DFT results

Within r2SCAN, Na2SiN2 (space group Ibam) is found to have a shortest Si–N distance of 1.77 angstrom and a shortest Na–N distance of 2.38 angstrom.

ordered FrBr₀.₃₇₅Cl₀.₆₂₅ (space group R3̄m, #166) was studied in r2SCAN+rVV10, where its shortest Fr–Cl distance equals 3.53 angstrom and its shortest Fr–Br distance equals 3.65 angstrom.

Within r2SCAN, Pd4Pt5Cu2 (space group C2/m) is found to have a NN Pd–Pd separation of 2.64 angstrom, a NN Cu–Cu separation of 2.69 angstrom, a shortest Pd–Cu distance of 2.70 angstrom and a NN Pt–Pt separation of 2.70 angstrom.

Within r2SCAN, La₃Cu₂Si₃ (lanthanum copper silicide) (space group Cmcm, #63) is found to have a NN Si–Si separation of 2.38 angstrom, a shortest Cu–Si distance of 2.43 angstrom and a shortest La–Si distance of 3.04 angstrom.

SrCu₂AlS₄ (strontium copper aluminum sulfide) (space group I4̄2m, #121) was studied in r2SCAN, where its shortest Al–S distance equals 2.25 angstrom, its shortest Cu–S distance equals 2.37 angstrom and its shortest Sr–S distance equals 2.99 angstrom.

Within r2SCAN, the Y-Ga-Al compound Y₃GaAl₂ (space group P3̄m1, #164) is found to have a shortest Y–Al distance of 3.09 angstrom and a shortest Y–Ga distance of 3.09 angstrom.

Within r2SCAN, CaRuRhP₂ (calcium ruthenium rhodium phosphide) (space group I4̄m2, #119) is found to have a shortest Rh–P distance of 2.35 angstrom, a shortest Ru–P distance of 2.35 angstrom and a shortest Ca–P distance of 3.08 angstrom.

CrTi(PO₄)₂ (space group P1, #1) was studied in r2SCAN+U, where its shortest P–O distance equals 1.50 angstrom, its shortest Ti–O distance equals 1.86 angstrom and its shortest Cr–O distance equals 1.94 angstrom.

the Nb-Ir-Al compound NbIrAl₂ (space group P4/mmm, #123) was studied in r2SCAN, where its shortest Ir–Al distance equals 2.57 angstrom and its shortest Nb–Al distance equals 2.86 angstrom.

the Ta-Ga compound Ta₂Ga₅ (space group P4/mbm, #127) was studied in r2SCAN, where its shortest Ta–Ga distance equals 2.74 angstrom and its NN Ga–Ga separation equals 2.75 angstrom.

Within r2SCAN, the Ca-Pd-Sn-Bi compound Ca₂Pd₄Sn₃Bi (space group P4̄m2, #115) is found to have a shortest Pd–Sn distance of 2.59 angstrom, a shortest Pd–Bi distance of 2.77 angstrom and a shortest Ca–Pd distance of 3.45 angstrom.

Within r2SCAN+rVV10, C₁₄H₂₈N₂O₄ (space group P1̄, #2) is found to have a shortest H–N distance of 1.03 angstrom, a shortest C–H distance of 1.09 angstrom and a shortest C–O distance of 1.26 angstrom.

Within r2SCAN, CuPt₃O₆ (copper platinum oxide) (space group Cmmm, #65) is found to have a shortest Pt–O distance of 1.96 angstrom and a shortest Cu–O distance of 2.14 angstrom.

Y₂Ni₄Ge₃P (space group P4mm, #99) was studied in r2SCAN, where its shortest Ni–P distance equals 2.25 angstrom, its shortest Ni–Ge distance equals 2.32 angstrom, its shortest Y–Ni distance equals 3.02 angstrom and its shortest Y–Ge distance equals 3.08 angstrom.

HfP₂O₆F₂ (space group P3̄m1, #164) was studied in r2SCAN+rVV10, where its shortest P–O distance equals 1.51 angstrom, its shortest P–F distance equals 1.55 angstrom and its shortest Hf–O distance equals 2.05 angstrom.

Within r2SCAN, Li₂Mg₃F₈ (lithium magnesium fluoride) (space group Cmce, #64) is found to have a shortest Li–F distance of 1.85 angstrom and a shortest Mg–F distance of 1.94 angstrom.